transition-state theory on optB88-vdW//r²SCAN+rVV10 (no better than guessing on published processes) run on bare Mo(110) versus β-Si3N4(0001) with 6.0 OH and 6.0 NH per nm², initial uptake of MoCl5 after the inhibitor (dimethylamino)trimethylsilane (100 Pa; a layer with a one-molecule gap in each cell wherever it stays), precursor at 10 Pa (remark: r2SCAN+rVV10 missed its lab check on sticking probabilities; first steps on ideal surfaces, not a film's selectivity; the slab has a lower form; this approach missed its lab check on selectivity; uptake on Mo(110) may be too high; uptake on hydroxylated Si3N4 is rough) finished: base-10 logarithm of the Mo(110)-to-hydroxylated-Si3N4 uptake rate ratio at 250 °C = 0.7, base-10 logarithm of the Mo(110)-to-hydroxylated-Si3N4 uptake rate ratio at 400 °C = 1.5, base-10 logarithm of the Mo(110)-to-hydroxylated-Si3N4 uptake rate ratio at 550 °C = 2.0